Simulation summary

Compound  Symmetry  System  Functional  Average transverse strain [%]
chalcopyrite BeSnAs2  -  +1% uniaxial strain along [110]  DFT-PBEsol  -0.217
rhombohedral Sc5Al2N7  R-3m, #166  -2% uniaxial strain along [0001]  DFT-PBE  0.355
rhombohedral ordered In0.2Ga0.8P0.8Sb0.2  R3m, #160  -1% uniaxial strain along [0001]  DFT-PBEsol  0.211
Bi2Sb2S3Se3  R3m  +1.5% uniaxial strain along [1-100]  PBE+D3(BJ)  -0.498
Bi2O2Se  I4/mmm  -1.6% uniaxial strain along [001]  DFT-PBEsol  0.331
tetragonal SrPbSn2O6  I-42m, #121  -2% uniaxial strain along [001]  DFT-PBE  0.649
trigonal TaWS2Se2  P3m1, #156  +2.4% uniaxial strain along [1-100]  PBE+D3(BJ)  -0.412
LaNiSnH2  P63/mmc  -1.5% uniaxial strain along [0001]  DFT-PBE  0.315